r2SCAN predicts that hexagonal CaCd7O8 in P-6m2, #187 has a formation energy of -1.45 eV per atom.